compound & system & functional & remark & core-level Ru 3d5/2 binding energy (from the Fermi level, calibrated to one measured line) [eV] & core-level Ru 3d5/2 binding-energy shift (relative to the substrate's own line) [eV] & initial-state part of the Ru 3d5/2 shift (relative to the substrate's own line) [eV] & final-state (screening) part of the Ru 3d5/2 shift (relative to the substrate's own line) [eV] \\
\hline
Ru(0001)-p(2×2)-O (θ = 1/4, hcp sites) & surface Ru atom (bonded to O and 9 Ru, and to Cl of the adsorbate; 1.1 Å below the adsorbate-free surface's top heavy atom; one of 4 alike) beside reacted GeCl4 (split into Cl2Ge (on O and Ru) and 2 × Cl (on Ru)), at a coverage of 0.99/nm² & r2SCAN ΔSCF on r2SCAN+rVV10 geometries & its lab check passed, but had no case like this; other products may be lower & 280.12 & 0.12 & 0.20 & -0.08 \\